unsupported 5-cation-layer Hf0.5Zr0.5O2 (-111) slab cleaved from the monoclinic P21/c phase, Hf/Zr in alternate layers, double-sided adsorption, 1 NH3 per side, cell area 44 Å² | r2SCAN+rVV10 (remark: not checked against measurements) | d_1,2 (cation layers numbered from the surface, mean of both surfaces) 3.155 Å | d_2,3 (cation layers numbered from the surface, mean of both surfaces) 3.145 Å
freestanding polar orthorhombic (Pmn2_1) HfO2 (110) slab with 5 cation layers, indexed with a = 3.4 Å, b = 5.1 Å, c = 3.8 Å, coverage of 4 H2O per 47 Å² on each surface | r2SCAN+rVV10 (remark: not checked against measurements) | d_1,2 (cation layers numbered from the surface, mean of both surfaces) 2.822 Å | d_2,3 (cation layers numbered from the surface, mean of both surfaces) 2.841 Å
vacuum-separated ZrO2 (011) slab containing 8 cation planes and constructed from the non-centrosymmetric orthorhombic structure (space group Pca2_1), polar axis along c, under +1.5% biaxial strain, clean surfaces labeled by the as-cut polarization | r2SCAN+rVV10 (remark: not checked against measurements; the film left that phase as it relaxed, and what it became depends on the search) | interlayer spacing between cation layers 1 and 2 (numbered from the positively polarized surface) 1.076 Å | interlayer spacing between cation layers 2 and 3 (numbered from the positively polarized surface) 2.531 Å | interlayer spacing between cation layers 3 and 4 (numbered from the positively polarized surface) 1.218 Å | interlayer spacing between cation layers 4 and 5 (numbered from the positively polarized surface) 2.442 Å | interlayer spacing between cation layers 5 and 6 (numbered from the positively polarized surface) 1.219 Å | interlayer spacing between cation layers 6 and 7 (numbered from the positively polarized surface) 2.531 Å